We ran GGA-PBEsol on Si substituting for Sc at the coincidence interface of Al3Sc(111) with Si-terminated 3C-SiC(111) (one solute atom per 1.16 nm², matched at 4:13 surface cells, rotated by 13.9°, SiC strained by 4.1% and 4.1%) (remark: not checked against measurements; an idealized interface, with no sites tried inside the SiC) and found that its energy of the solute at its most stable segregation site minus that on a substitutional site in bulk Al3Sc is -1.62 eV.
When Ru substituting for Al at the coincidence interface of Al3Sc(111) with Ru(0001) (substituting for Al 1.1 Å from the interface plane, one solute atom per 0.87 nm², matched at 3:13 surface cells, rotated by 16.1°, Ru strained by 2.7% and 2.7%) is calculated with r²SCAN (remark: not checked against measurements; an idealized interface, with no sites tried inside the Ru), the solute binding energy relative to a substitutional site in bulk Al3Sc, negative if bound is 0.49 eV.
When Al-site Ru at the commensurate Al3Sc(111)/TaN(0001) heterointerface, with TaN in the WC structure type and N-terminated (one solute atom per 0.87 nm², matched at 1:4 surface cells, rotated by 0°, TaN strained by -1.6% and -1.6%) is calculated with GGA-PBEsol (remark: not checked against measurements; an idealized interface, with no sites tried inside the TaN), the energy of the solute at its most stable segregation site minus that on a substitutional site in bulk Al3Sc is -0.22 eV.
When substitutional Cu (for Sc) at the Al3Sc/wurtzite-AlN (111)/(000-1) coincidence interface, AlN N-terminated (one solute atom per 1.16 nm², matched at 4:13 surface cells, rotated by 13.9°, AlN strained by 3.2% and 3.2%) is calculated with r²SCAN (remark: not checked against measurements; an idealized interface, with no sites tried inside the AlN), the energy of the solute at its most stable segregation site minus that on a substitutional site in bulk Al3Sc is -1.61 eV.
We ran r²SCAN on Ru occupying an Al site at the coincidence-site-lattice Σ3 (112)[1-10] symmetric tilt boundary in L1_2 Al3Sc (substituting on the most compressed Al site, one solute atom per 1.64 nm²) (remark: not checked against measurements) and found that its solute binding energy relative to a substitutional site in bulk Al3Sc, negative if bound is -0.21 eV.
We ran r²SCAN+rVV10 on Ti-for-Sc substitution at the Al3Sc(111)‖bilayer-graphene coincidence interface (substituting on the most compressed Sc site, one solute atom per 0.87 nm², matched at 3:16 surface cells, rotated by 30°, graphene strained by 1.8% and 1.8%) (remark: not checked against measurements; an idealized interface, with no sites tried inside the graphene) and found that its solute binding energy relative to a substitutional site in bulk Al3Sc, negative if bound is -0.11 eV.